{"formula": "clean Mo(110) vs. a-Si3N4 bearing 4.3 NH2/nm² and 4.3 NH/nm²", "case": "initial uptake of MoO2Cl2 after the inhibitor HCOOH (100 Pa; a layer with a one-molecule gap in each cell wherever it stays), precursor pressure of 10 Pa", "xc": "transition-state theory on optB88-vdW//r²SCAN+rVV10 (no better than guessing on published processes)", "remark": "r2SCAN+rVV10 missed its lab check on sticking probabilities; first steps on ideal surfaces, not a film's selectivity; one patch of a glass that a learned potential made; the limits are for a further step that takes 1 s or no time; the slab has a lower form; this approach missed its lab check on selectivity", "lower bound on the uptake rate on Mo(110) relative to that on Si3N4 at 250 °C, as log10": -4.0, "upper end of the range of log10(rate on Mo(110) / rate on Si3N4) for uptake at 250 °C": 4.3}
{"formula": "w-GaN:B with B at 25% of cation sites", "case": "σ = 0, single SQS configuration, Ga36B12N48", "xc": "r²SCAN+rVV10", "remark": "not checked against measurements", "electromechanical coupling coefficient k_t² [%]": 0.0}
{"formula": "polar orthorhombic HfO2 (space group 29) with cation-site Bi at 12.5% and compensating O vacancies on 3.12% of the O sublattice", "case": "stress-free, single Hf28Bi4O62 special quasirandom structure, collective polarization reversal through the nonpolar tetragonal intermediate", "xc": "HSE06 on r²SCAN+rVV10 geometries", "calculated E_g (at the transition state) [eV]": 3.3}
{"formula": "O-deficient antipolar orthorhombic (Pbca) ZrO2 with 4.69% of the O sites vacant, uncompensated", "case": "Zr32O61 supercell, zero stress", "xc": "DFT-r2SCAN", "remark": "not checked against measurements", "minimum pseudocubic lattice parameter [Å]": 5.048, "pseudocubic lattice parameter b_pc, with a_pc ≤ b_pc ≤ c_pc [Å]": 5.070, "largest of the three pseudocubic cell lengths [Å]": 5.270}
{"formula": "substrate-free (010) film of beta-Ga2O3 (C2/m) made up of 10 cationic layers", "case": "indexed in a 12.2 × 3.0 × 5.8 Å basis, double-sided H2O adsorption, 10 per side per 69 Å² cell", "xc": "r²SCAN+rVV10", "remark": "not checked against measurements", "mean Bader charge on H2O at the surface with no bonds to cations [e]": 0.00, "mean metal–ligand bond length of surface H2O species attached to 1 metal centre [Å]": 2.08, "mean Bader charge of surface μ_1-H2O [e]": 0.01}
{"formula": "gas-phase reaction GeHBr3 → GeBr3 + H", "xc": "PBE0-D3(BJ)", "reactant Ge-H distance to the leaving group [Å]": 1.520, "summed Wiberg-Mayer bond order to the departing ligand": 0.87, "compliance-based force constant of the bond that breaks [N/m]": 279, "QTAIM charge of the leaving ligand in the reactant [e]": -0.26, "non-ZPE-corrected dissociation energy to fragments in their unrelaxed geometries [kJ mol⁻¹]": 314}
{"formula": "2×1-reconstructed Si(001), otherwise H-terminated", "case": "reaction I* + H* → HI(g) (recombinative desorption) at neighbouring atoms of two dimers in one row (Ge-I and Ge-H), 2.36 nm² slab cell", "xc": "r²SCAN+rVV10", "remark": "this method missed its lab check on barriers; no saddle was found", "E_act [eV]": 2.71}
{"formula": "amorphous form of InGaZnO4", "case": "Zn atom (bonded to 3 O and 1 H; to 4 O without the defect; 1.77 Å from the defect) at an O vacancy holding one H (charge +1; as H on metal; the missing O was bonded to 2 Ga and 1 Zn; nearest metals Ga at 1.8 Å, Zn at 2.0 Å, Ga at 2.8 Å, In at 2.9 Å and In at 3.4 Å)", "xc": "DFT-r2SCAN", "remark": "not checked against measurements; a learned potential made the glass; includes a lasting rearrangement of the glass; without the cell's charged background, about 0.2 eV higher per unit of positive charge; with the core hole its sign may differ", "Zn 1s BE shift (initial state only) vs. mean Zn BE of the defect-free film [eV]": 0.90, "initial-state Zn 1s core-level binding energy shift relative to the same atom in the defect-free structure [eV]": 0.40}
{"formula": "SiO2/Si0.5Ge0.5(001) strained to Si", "case": "Si dangling bond (backed by two Si and one Ge, a model of the Pb1 centre) near the interface, 1.0 Å into the Si0.5Ge0.5 from interface 1, total charge +1, reaction: Si-H + H on an anion → bare Si + H2", "xc": "DFT-r2SCAN", "remark": "one path at one site in one model; the reactants have a lower arrangement; a lower spin state wasn't relaxed; the same calculation in HSE06 missed its lab check", "energy of the initial configuration referenced to the lone neutral dangling bond, a free H2 molecule and a hole at the Si0.5Ge0.5 VBM [eV]": 0.71}
{"formula": "Cu(111) (clean surface)", "case": "reaction Ru(EtCp)2 → C14H17Ru* + H* (by C-H scission; Ru(EtCp)2 = bis(ethylcyclopentadienyl)ruthenium) at a full inhibitor layer of acetic acid (bound by AcOH → C2H3O2* + ½ H2; 6.7 per nm²), less one molecule per cell,, lateral cell area: 1.48 nm²", "xc": "rev-vdW-DF2//r²SCAN+rVV10", "remark": "not checked against measurements; an unconfirmed saddle; the inhibitors move aside, over an unknown barrier", "E_TS relative to the separated reactants [eV]": 1.32, "E_TS − E_IS, with the adsorbed state as initial state (IS) [eV]": 1.91, "E_TS(inhibited) − E_TS(uninhibited), each at its best site [eV]": 0.98}
{"formula": "gas-phase ion-pair formation e⁻ + GaMeCl → GaMe⁺ + Cl⁻ + e⁻", "xc": "ωB97M-V//ωB97X-D3(BJ)", "remark": "not checked against measurements", "thermochemical threshold at 0 K [eV]": 7.12}
{"formula": "surface Pd vacancy on Pd/Si-terminated Pd2Si(10-10) (Fe2P structure)", "case": "ideal bulk truncation, energetically most favorable termination", "xc": "PBEsol + transition-state theory with r²SCAN vibrations", "remark": "the same calculation in r2SCAN missed its lab check on pure metals' adatoms; the vibrations may not be converged with the k-points; the crystal distorts easily, so it may depend on the cell; may be far off, as the crystal is nearly unstable", "log10[D_d (cm²/s)] along [001] at T = 300 °C": -7.9, "log10 surface mass diffusivity δD [cm³/s], stoichiometric crystal, [001] direction, 100 °C": -25.8, "log10 surface mass diffusivity δD [cm³/s], stoichiometric crystal, [001] direction, 300 °C": -20.8, "log10 surface mass diffusivity δD [cm³/s], stoichiometric crystal, [001] direction, 400 °C": -19.4}
{"formula": "gaseous Pt(acac)", "case": "name: (acetylacetonato)platinum", "xc": "binary-encounter-Bethe (BEB) theory on Hartree-Fock orbitals with an ωB97M-V threshold", "remark": "not checked against measurements; Hartree-Fock's electronic state may differ from DFT's", "ionization rate constant K_iz for Maxwellian electrons at T_e = 2 eV [m³/s]": 7.5e-16, "ionization rate constant K_iz for Maxwellian electrons at T_e = 3 eV [m³/s]": 4.9e-15, "ionization rate constant K_iz for Maxwellian electrons at T_e = 5 eV [m³/s]": 2.8e-14, "ionization rate constant K_iz for Maxwellian electrons at T_e = 10 eV [m³/s]": 1.4e-13}
{"formula": "Si(001)-(2×1):H with one As atom in the nearest like top-layer position not directly bonded to the reaction site, which is itself not part of the H coverage", "case": "reaction Cl* + H* → HCl(g) (recombinative desorption) at the two atoms of one dimer (Si-Cl and Si-H), As without H, 2.36 nm² supercell", "xc": "r²SCAN+rVV10", "remark": "the saddle may be that of another motion", "TS distance between the Cl and H atoms that become bonded [Å]": 1.28, "transition-state interatomic distance of the Si–H bond broken in the reaction [Å]": 3.70, "transition-state interatomic distance of the Si–Cl bond broken in the reaction [Å]": 2.96, "lower bound on ν‡ (imaginary mode, absolute value) [cm^-1]": 146}
{"formula": "tetragonal P42/nmc HfO2 with Sn substituting 6.25% of the cations", "case": "in-plane lattice fixed to the polar phase's (001) plane at -2% biaxial strain, most stable orientation of this phase, one Hf30Sn2O64 special quasirandom structure", "xc": "r²SCAN+rVV10", "remark": "this method missed its lab check; the tetragonal cell is distorted, and is tetragonal only on average", "mean strain-clamped static permittivity, electronic plus ionic": 30.0, "mechanically clamped static dielectric constant in the film's thickness direction, with the fourfold axis in that direction": 16.8, "lowest principal clamped static permittivity ε^S": 16.8, "intermediate principal clamped static permittivity ε^S": 33.2, "largest principal static ε_r at constant strain": 40.1}
{"formula": "amorphous 1:3:2 indium-gallium-zinc oxide", "case": "O atom (bonded to 2 Ga and 1 Zn; 3.20 Å from the defect) at an O vacancy holding one H (charge -1; as H on metal; the missing O was bonded to 1 In, 1 Ga and 1 Zn; nearest metals Zn at 1.8 Å, In at 2.3 Å, Ga at 2.8 Å, Zn at 3.2 Å and Ga at 3.5 Å)", "xc": "DFT-r2SCAN", "remark": "not checked against measurements; a learned potential made the glass; metals trap two of the electrons, and in HSE06 such forms are almost never as stable as charge +1; includes a lasting rearrangement of the glass; without the cell's charged background, about 0.2 eV higher per unit of positive charge; with the core hole its sign may differ", "O 1s BE shift (initial state only) vs. mean O BE of the defect-free film [eV]": 0.19, "initial-state O 1s core-level binding energy shift relative to the same atom in the defect-free structure [eV]": 0.31}